- aluminum nitride, Re_Al defect, spin magnetic moments of 1 and 0 μB in charge states -1 and -2, respectively, metastable in charge state -1: HSE (-1/-2) CTL above the VBM 4.54 eV, (-1/-2) CTL below the CBM 1.05 eV
- an adatom of K on free-standing monolayer 1T-SnSe2: HSE (remark: a shallow level, mostly set by the cell's size; depends on the cell's size; such values missed their lab check) (+1/0) CTL above the VBM 1.19 eV, (+1/0) CTL below the CBM 0.34 eV, ε(+1/0) − E_vac -5.39 eV
- zincblende Ge0.5Si0.5 (F-43m), Ce dopant on a Ge site: HSE (remark: a charge may not be stable; not converged with the cell's size; less sure for a partly filled d or f shell; not checked against measurements) (+1/0) CTL above the VBM 0.35 eV, (+1/0) CTL below the CBM 0.74 eV, (0/-1) CTL above the VBM 0.39 eV, (0/-1) CTL below the CBM 0.71 eV
- MgO (Fm-3m), Ti on Mg's site next to interstitial H, in its lowest form at each charge: HSE (remark: not checked against measurements) (0/-1) CTL above the VBM 5.58 eV, shift per unit pressure of the (0/-1) defect level measured from the valence band edge, E_T − E_V 31 meV/GPa, pressure coefficient of the (0/-1) transition level relative to the conduction band, as depth below the CBM 34 meV/GPa
- tellurobismuthite (bismuth telluride), Ta_Bi defect: r2SCAN+rVV10 with HSE06 band edges (remark: spin-orbit coupling matters here, and is left out; less sure for a partly filled d or f shell; a charge may not be stable; this method missed its lab check) (+2/+1) CTL above the VBM 0.59 eV, (+2/+1) CTL below the CBM 0.25 eV, (+1/0) CTL above the VBM 0.76 eV, (+1/0) CTL below the CBM 0.09 eV
- ferroelectric lithium niobate, Sc_Li defect: HSE (remark: less sure for a partly filled d or f shell; the host's gap is unsure) (+2/+1) CTL above the VBM 4.52 eV, (+2/+1) CTL below the CBM 0.61 eV
- an extra Sb atom in amorphous SiBCN with 8% H, mean over cells' lowest sites: DD-PBE0 on r2SCAN geometries (remark: not checked against measurements; the glass is a bond-switching model; the guest binds to a flaw of the glass in some cells; an electronic state is unsure; charge or spin leaves the guest in some cells) (+1/0) CTL above the VBM 1.59 eV
- stibnite antimony sulfide (Pnma, #62), Ag_Sb defect, Wyckoff position 4c, coordinated by 6 S at an average distance of 2.84 Å: r2SCAN+rVV10 with HSE06 band edges (remark: a lower state may be missing; less sure for a partly filled d or f shell; a charge may not be stable) (-2/-4) CTL above the VBM 1.64 eV, (-2/-4) CTL below the CBM 0.19 eV
- rutile TiO2 (P42/mnm), Ni on Ti's site, net spin 1 μB at charge -1 and 2 μB at charge -2: HISS (remark: depends on the cell's size; this method missed its lab check) (-1/-2) CTL above the VBM 1.05 eV, (-1/-2) CTL below the CBM 3.10 eV
- 2H-molybdenum ditelluride (P63/mmc, #194), B_Mo defect: r2SCAN+rVV10 with HSE06 band edges (remark: a charge may not be stable; a lower state may be missing; this method missed its lab check) (-1/-2) CTL above the VBM 0.96 eV, (-1/-2) CTL below the CBM 0.23 eV
- ordered Ga0.875Al0.125As (F-43m, #216), Li_i defect, alloy with ordered site occupancies: DD-RSH-CAM + a hydrogenic model with r2SCAN's band mass (remark: a lower state may be missing; spin-orbit coupling matters here, and is left out; this method missed its lab check) (+1/0) CTL above the VBM 1.71 eV, (+1/0) CTL below the CBM 0.00 eV
- 1T-HfS2 (P-3m1), Au on Hf's site: r2SCAN+rVV10 with HSE06 band edges (remark: spin-orbit coupling matters here, and is left out; a charge may not be stable; less sure for a partly filled d or f shell; a lower state may be missing) (-1/-3) CTL above the VBM 1.49 eV, (-1/-3) CTL below the CBM 0.36 eV
- indium phosphide, Nb_In defect, total spin moment of 1 μB in the +1 charge state and 2 μB in the 0 charge state: r²SCAN (remark: this method missed its lab check) (+1/0) CTL above the VBM 0.46 eV, (+1/0) CTL below the CBM 0.57 eV
- silicon, Au_Si-F_i pair, most stable geometry for each charge state: r²SCAN (remark: the spin is unsure) (+1/0) CTL above the VBM 0.20 eV, shift per unit pressure of the (+1/0) defect level measured from the valence band edge, E_T − E_V 6 meV/GPa, pressure coefficient of the (+1/0) transition level relative to the conduction band, as depth below the CBM -23 meV/GPa
- IGZO (P2/m, #10), N_O-V_Zn pair, cation-ordered model, O sublattice site surrounded by 2 Ga + 2 Zn at 1.99 Å on average, spin moment 1 μB at charge +2 and 2 μB at charge +1, higher-energy local minimum at charge +2: DD-r2SCAN (remark: the same atoms are lower as another defect) (+2/+1) CTL above the VBM 1.69 eV, (+2/+1) CTL below the CBM 2.39 eV
- rhombohedral LAO (R-3c, #167), V_La defect, total spin moment of 3 μB in the 0 charge state and 2 μB in the -1 charge state: HISS (remark: the spin is unsure; this method missed its lab check) (0/-1) CTL above the VBM 1.02 eV, (0/-1) CTL below the CBM 5.14 eV
- 4H-silicon carbide, substitutional vanadium on the Si site adjacent to a C self-interstitial, most stable geometry for each charge state: DD-r2SCAN (remark: the spin is unsure; not checked against measurements) (+1/0) CTL above the VBM 1.41 eV, shift per unit pressure of the (+1/0) defect level measured from the valence band edge, E_T − E_V 8 meV/GPa, pressure coefficient of the (+1/0) transition level relative to the conduction band, as depth below the CBM -5 meV/GPa
- rhombohedral BTO, Na_Ba defect: r2SCAN with HSE06 band edges (remark: the host's gap is unsure; the carriers probably lie mostly on the host's atoms; this method missed its lab check) (+1/-1) CTL above the VBM 0.65 eV, (+1/-1) CTL below the CBM 3.31 eV
- beta-Ga2O3 (C2/m), Sr on Ga's site, on the Ga site with 6 O neighbours at a mean 2.00 Å, net spin 1 μB at charge +2 and 2 μB at charge +1: DD-r2SCAN (remark: the same atoms are lower as another defect; the spin is unsure; may be a broken-symmetry spin state) (+2/+1) CTL above the VBM 0.92 eV, (+2/+1) CTL below the CBM 4.62 eV
- alpha-aluminum oxide, Mo_i defect, total spin moment of 1 μB in the -1 charge state and 0 μB in the -2 charge state: HISS (remark: one charge is never the lowest (negative U); this method missed its lab check) (-1/-2) CTL above the VBM 7.52 eV, (-1/-2) CTL below the CBM 1.92 eV
- disilicon dinitride oxide (Cmc21, #36), substitutional vanadium on the Si site, total spin moment of 1 μB in the 0 charge state and 2 μB in the -1 charge state: HSE (0/-1) CTL above the VBM 3.29 eV, (0/-1) CTL below the CBM 3.31 eV
- ordered Ga0.25Al0.75P (P-43m, #215), Sn_P defect, alloy with ordered site occupancies: HSE (remark: not checked against measurements) (+1/0) CTL above the VBM 0.51 eV, (+1/0) CTL below the CBM 1.80 eV, (0/-1) CTL above the VBM 1.06 eV, (0/-1) CTL below the CBM 1.24 eV
- zinc-blende GaSb (F-43m), Ti on Ga's site, net spin 1 μB at charge 0 and 2 μB at charge -1: HSE (0/-1) CTL above the VBM 0.49 eV, (0/-1) CTL below the CBM 0.27 eV
- tetragonal hafnia, Ni_Hf defect: r2SCAN with HSE06 band edges (remark: less sure for a partly filled d or f shell; the host's gap may be too narrow; this method missed its lab check) (-2/-3) CTL above the VBM 4.58 eV, (-2/-3) CTL below the CBM 1.79 eV, (-3/-4) CTL above the VBM 5.00 eV, (-3/-4) CTL below the CBM 1.36 eV
- ordered Hf0.5Zr0.5O2 (P-1, #2), Mn_i defect, alloy with ordered site occupancies: DD-RSH-CAM (remark: a lower state may be missing; less sure for a partly filled d or f shell; a charge may not be stable; this method missed its lab check) (+4/+3) CTL above the VBM 0.30 eV, (+4/+3) CTL below the CBM 6.23 eV
- gallium arsenide, Se_As-V_As pair, total spin moment of 0 μB in the 0 charge state and 1 μB in the -1 charge state: DD-r2SCAN (remark: one charge is never the lowest (negative U); the same atoms are lower as another defect; it has rearranged away from the named sites) (0/-1) CTL above the VBM 0.67 eV, (0/-1) CTL below the CBM 0.68 eV
- InAlP2 (P-4m2), Cr on In's site: r2SCAN with HSE06 band edges (remark: less sure for a partly filled d or f shell; a charge may not be stable; this method missed its lab check) (-1/-2) CTL above the VBM 2.10 eV, (-1/-2) CTL below the CBM 0.16 eV
- MgAl2O4 spinel (Fd-3m), interstitial Si: HSE (remark: a lower state may be missing; the guest may have taken a host atom's site; the host's gap may be too narrow; this method missed its lab check) (+4/+2) CTL above the VBM 4.49 eV, (+4/+2) CTL below the CBM 2.69 eV
- gallium substituted on the Sn sublattice and paired with a neighbouring S vacancy in free-standing 1T-SnS2 monolayer: HSE (remark: the defect holds the carrier little better than the perfect sheet does; such values missed their lab check) (+2/+1) CTL above the VBM -0.50 eV, (+2/+1) CTL below the CBM 3.03 eV, ε(+2/+1) − E_vac -7.94 eV
- wurtzite BeO (P63mc), Se on O's site: DD-RSH-CAM (remark: the host's gap may be too wide) (+4/+2) CTL above the VBM 2.20 eV, (+4/+2) CTL below the CBM 9.46 eV, (+2/+1) CTL above the VBM 3.23 eV, (+2/+1) CTL below the CBM 8.43 eV, (+1/0) CTL above the VBM 3.54 eV, (+1/0) CTL below the CBM 8.12 eV
- monoclinic zirconium dioxide (P21/c, #14), Fe_Zr defect, total spin moment of 5 μB in the -1 charge state and 4 μB in the -2 charge state: DD-r2SCAN (-1/-2) CTL above the VBM 3.96 eV, (-1/-2) CTL below the CBM 2.05 eV
- hafnon (hafnium silicate), Fe_Hf defect, total spin moment of 5 μB in the -1 charge state and 4 μB in the -2 charge state: HISS (remark: this method missed its lab check) (-1/-2) CTL above the VBM 4.30 eV, (-1/-2) CTL below the CBM 3.91 eV